Simulation summary

A Zn atom (bonded to 4 O; 2.89 Å from the defect) at an O vacancy holding one H (charge -1; as H on metal; the missing O was bonded to 3 In; nearest metals In at 1.9 Å, In at 1.9 Å, In at 2.0 Å, Zn at 2.9 Å and Ga at 3.5 Å) in amorphous InGaZnO4 generated with a cooling rate of 3 K/ps was studied in HSE06 on r²SCAN geometries (remark: such values missed their lab check; a learned potential made the glass; metals trap two of the electrons, and in HSE06 such forms are almost never as stable as charge +1; includes a lasting rearrangement of the glass), where its ⁶⁷Zn quadrupolar coupling constant C_Q equals 19.4 MHz.